Computed values

* the reaction Ru(cymene)(tmm)* + O* → Ru(cyclo[C(CH(CH3)2)CHCHC(CH2)CHCH])(tmm)* + OH* on Ru(0001) precovered with 7.5 O per nm², 1.59 nm² cell, cymene: p-cymene, tmm: trimethylenemethane: rev-vdW-DF2 r(C···H) of the scissile bond in the transition structure 1.70 Å, H-O bond length in the transition state (forming bond) 1.06 Å, magnitude of the imaginary vibrational wavenumber at the saddle point, slab kept rigid 124 cm⁻¹, net QTAIM charge on the adsorbate in the transition state -0.34 e, ZPE correction to the forward barrier -0.10 eV
* the reaction cyclo[CCCH2CHCCHCHCH]* + O* → cyclo[CCCHCHCCHCHCH]* + OH* on Rh(100): rev-vdW-DF2 r(C···H) of the scissile bond in the transition structure 1.41 Å, H-O bond length in the transition state (forming bond) 1.21 Å, magnitude of the imaginary vibrational wavenumber at the saddle point, slab kept rigid 1391 cm⁻¹, net QTAIM charge on the adsorbate in the transition state -1.10 e, ZPE correction to the forward barrier -0.15 eV
* CH(ads) → C(ads) + H(ads) on Ir(111) covered with 3.9 N atoms nm⁻², 1.03 nm² surface supercell: rev-vdW-DF2 r(C···H) of the scissile bond in the transition structure 1.60 Å, magnitude of the imaginary vibrational wavenumber at the saddle point, slab kept rigid 868 cm⁻¹, net QTAIM charge on the adsorbate in the transition state -0.35 e, ZPE correction to the forward barrier -0.13 eV